Ba<sub>2</sub>AgAu<sub>3</sub>Ge<sub>4</sub> [P-4m2] by r2SCAN -> resistivity times mean free path along worst axis 34.9 ×10⁻¹⁶ Ω m²
ZrPd<sub>4</sub>Zn<sub>2</sub>Ga [P4/mmm] by r2SCAN -> resistivity times mean free path along worst axis 16.8 ×10⁻¹⁶ Ω m²
Zn<sub>13</sub>Al<sub>3</sub> [Amm2] by r2SCAN -> resistivity times mean free path along worst axis 13.1 ×10⁻¹⁶ Ω m²
Y<sub>8</sub>PtSe<sub>3</sub>S<sub>4</sub> [R-3m] by r2SCAN -> resistivity times mean free path along worst axis 44.8 ×10⁻¹⁶ Ω m²
La<sub>2</sub>IrTe [R-3m] by r2SCAN+rVV10 -> resistivity times mean free path along worst axis 21.0 ×10⁻¹⁶ Ω m²
MgMnAlS4 [Imma] by r2SCAN -> resistivity times mean free path along worst axis 77.8 ×10⁻¹⁶ Ω m², spin polarisation of current 100 %
AgNTi₃ [Cmcm, No. 63] by r2SCAN -> resistivity times mean free path along worst axis 23.1 ×10⁻¹⁶ Ω m²
TaNb<sub>2</sub>Ge<sub>6</sub> [C222] by r2SCAN -> resistivity times mean free path along worst axis 18.8 ×10⁻¹⁶ Ω m²
hexagonal Mn3Ge [P63/mmc] by r2SCAN -> resistivity times mean free path along worst axis 17.2 ×10⁻¹⁶ Ω m², spin polarisation of current -27 %
PuAu<sub>2</sub>Zn<sub>3</sub> [P6/mmm] by r2SCAN -> resistivity times mean free path along worst axis 15.4 ×10⁻¹⁶ Ω m², spin polarisation of current -61 %
La<sub>3</sub>Cu<sub>2</sub>Ga<sub>9</sub> [Immm] by r2SCAN -> resistivity times mean free path along worst axis 24.0 ×10⁻¹⁶ Ω m²
PaTc2Al [P4/mmm] by r2SCAN -> resistivity times mean free path along worst axis 10.3 ×10⁻¹⁶ Ω m²
CaSc4Al5 [P4/mmm] by r2SCAN -> resistivity times mean free path along worst axis 60.4 ×10⁻¹⁶ Ω m²
ScMgGe<sub>2</sub> [P4/mmm] by r2SCAN -> resistivity times mean free path along worst axis 12.8 ×10⁻¹⁶ Ω m²
La<sub>3</sub>IrSn<sub>2</sub> [Pnma] by r2SCAN -> resistivity times mean free path along worst axis 293 ×10⁻¹⁶ Ω m²
Sr<sub>3</sub>Pd<sub>2</sub>Ag<sub>7</sub> [R-3m] by r2SCAN -> resistivity times mean free path along worst axis 17.1 ×10⁻¹⁶ Ω m²
Ba<sub>4</sub>Nb<sub>14</sub>O<sub>23</sub> [Cmmm] by r2SCAN -> resistivity times mean free path along worst axis 94.6 ×10⁻¹⁶ Ω m²
V6Cr2Ga [C2/m] by r2SCAN -> resistivity times mean free path along worst axis 25.9 ×10⁻¹⁶ Ω m²
YNi<sub>2</sub>Si<sub>2</sub> [P4/nmm] by r2SCAN -> resistivity times mean free path along worst axis 17.0 ×10⁻¹⁶ Ω m²
TaCuGa [I4/mmm] by r2SCAN -> resistivity times mean free path along worst axis 15.5 ×10⁻¹⁶ Ω m²
NiZnGa<sub>2</sub> [Cmcm] by r2SCAN -> resistivity times mean free path along worst axis 15.6 ×10⁻¹⁶ Ω m²
BaIrGa<sub>4</sub> [Pmma] by r2SCAN -> resistivity times mean free path along worst axis 31.0 ×10⁻¹⁶ Ω m²
VRh<sub>6</sub>Pd [P4/mmm] by r2SCAN -> resistivity times mean free path along worst axis 8.19 ×10⁻¹⁶ Ω m²
Sc<sub>6</sub>PS<sub>3</sub> [P2<sub>1</sub>/m] by r2SCAN -> resistivity times mean free path along worst axis 43.7 ×10⁻¹⁶ Ω m²